Simulation summary

Within r²SCAN+rVV10 with HSE06 band edges, Y_Zn in spinel ZnY2Se4 (in the growth that favours it most) is found to have a formation energy in the +1 charge state with the Fermi level at the valence band maximum of -0.95 eV and a formation energy in the 0 charge state with the Fermi level at the valence band maximum of 0.09 eV.
Within r2SCAN meta-GGA, neutral V_Si in MnYSi (P4/nmm) (Si-rich) is found to have an E_f of 3.27 eV.
Within r2SCAN meta-GGA, the (001) IrSnS surface (P2_1/c) (top layer S, then Sn) is found to have a surface energy of 0.85 J/m².
the (14-50) YGd3O6 surface (R-3) (top layer O (out of GdO), then O, Gd (out of GdO) and Gd4Y2O8, from the bulk band edges) was studied in r2SCAN meta-GGA, where its electron affinity equals 1.06 eV.
the (10-14) AgNiS2O8 surface (R-3) (top layer O, then O and O, from the bulk band edges) was studied in r2SCAN meta-GGA, where its E_vac − E_VBM equals 7.78 eV.
the (010) In4AuEu surface (Cmcm) (top layer 2 In, then In and, on the other side, top layer In, then Eu) was studied in r2SCAN meta-GGA, where its average surface energy equals 0.72 J/m² and its half the trace of the mean surface stress tensor (tensile positive) equals 0.9 N/m.
N_O in Ta3Bi7O18 (P1) (site 1a at 0.12 0.51 0.43) was studied in r²SCAN with HSE06 band edges, where its ZPL energy for electron capture by the 0 charge state equals 2.84 eV, its reorganisation energy λ for electron capture by a centre of charge 0 equals 0.98 eV, its mean phonon energy Eph for capture of an electron by the 0 charge state equals 46 meV, its classical NMP barrier (e⁻ capture, initial charge state 0) equals 0.88 eV, its emission peak energy for radiative electron capture in charge state 0 equals 1.86 eV and its PL FWHM (300 K, electron capture, initial charge 0) equals 0.59 eV.
A dilute La solute in WGe2 (I4/mmm) was studied in r2SCAN meta-GGA (remark: it replaces W; with a chemical potential of 0.0 eV for the replaced atom), where its solution enthalpy referenced to the pure solute element equals 2.47 eV.
Within r²SCAN with HSE06 band edges, Zn_Cu in AlZn2CuS4 (I-42m) (in the growth that favours it most) (remark: further charges may be stable) is found to have a formation energy in the +1 charge state with the Fermi level at the valence band maximum of -1.13 eV and a formation energy in the -1 charge state with the Fermi level at the valence band maximum of 4.87 eV.
Within r2SCAN meta-GGA, the (10-10) CaCu5-type Ni5Y surface (top layer Ni, then 2 Ni) is found to have an electron work function of 4.84 eV.
Te vacancy in RbBi5Te8 (C2/m) (site 4i at 0.07 0 0.67) was studied in r²SCAN+rVV10 with HSE06 band edges (remark: further charges may be stable), where its PL FWHM (300 K, electron capture, initial charge +1) equals 0.28 eV.
Within r²SCAN+rVV10, CdMgTe2 (P3m1) is found to have a distance to the convex hull of 4 meV/atom, a cohesive energy Ec of 2.81 eV/atom, a crystal density of 4.78 g/cm3 and a DFT+SOC formation energy of -0.761 eV/atom.
Within r²SCAN with HSE06 band edges, B_C in Mg2C3 (C2/m) (site 2a at 0 0 0, in the growth that favours it most) (remark: further charges may be stable) is found to have a formation energy in the -1 charge state with the Fermi level at the valence band maximum of 1.37 eV.
Within r²SCAN+rVV10, the (01-1) C14H14CuN4O8 surface (P-1) (top layer H, then H (out of CH), C (out of CH), O, H (out of CH), CN, C (out of CH) and CH) is found to have a calculated Eg,surf of 1.81 eV.
Within r2SCAN meta-GGA, the (110) surface of half-Heusler TaCoSn (F-43m) (ending in TaCoSn over TaCoSn, from the bulk band edges) is found to have an E_vac − E_VBM of 4.91 eV.
Within r2SCAN meta-GGA, B and Fe on each other's sites in cementite-type Fe3B (charge: 0) is found to have a formation energy of a close antisite pair of 2.44 eV.
B_Si in Al2CaSiO6 (Cc) (in the growth that favours it most) was studied in r²SCAN with HSE06 band edges, where its formation energy in the +2 charge state with the Fermi level at the valence band maximum equals 2.09 eV, its formation energy in the +1 charge state with the Fermi level at the valence band maximum equals 1.65 eV, its formation energy in the 0 charge state with the Fermi level at the valence band maximum equals 1.76 eV and its formation energy in the -1 charge state with the Fermi level at the valence band maximum equals 3.01 eV.
Within r²SCAN+rVV10, the (0001) Bi10Te3 surface (R-3m) (top layer Bi, then Bi, Bi, Bi, Bi, Bi and Bi) is found to have an electron work function of 4.09 eV.
Within r²SCAN+rVV10 with HSE06 band edges, V_Hg in Cd3HgTe4 (P-4m2) is found to have a number of singly occupied orbitals in the 0 charge state of 0.00, a number of singly occupied orbitals in the -1 charge state of 1 and a number of singly occupied orbitals in the -2 charge state of 0.00.
Within r2SCAN meta-GGA, the (01-15) InF3 surface (R-3c) (top layer a half-occupied layer of In, then F) is found to have an E − E_VBM of occupied surface states of 2.12 eV and a directionally averaged tensile surface stress of 0.4 N/m.
Within HSE06 hybrid DFT, F_O in Sr2NO6H3 (P-62m) is found to have an E(+1/0) - E_VBM of 1.22 eV, an E_CBM - E(+1/0) of 3.52 eV, an E(0/−1) - E_VBM of 1.92 eV and an E_CBM - E(0/−1) of 2.83 eV.
Within r²SCAN with HSE06 band edges, Zn_Si in clinopyroxene ZnSiO3 (C2/c) (remark: further charges may be stable) is found to have a PL FWHM (300 K, electron capture, initial charge -1) of 0.62 eV.
Within r²SCAN+rVV10, a self-trapped hole in Al4SbAs3 (P-43m) (remark: no self-trapped carrier was found) is found to have a self-trapping energy EST of 0.00 eV.
the (010) CdGeAsP surface (Cc) (top layer CdAs, then Ge, from the bulk band edges) was studied in r2SCAN meta-GGA, where its electron affinity equals 4.47 eV.